Ni3Sn2Bi2 [C2/m] | DFT-r2SCAN | density of states within about 0.2 eV of the Fermi level: 0.432 states/eV per atom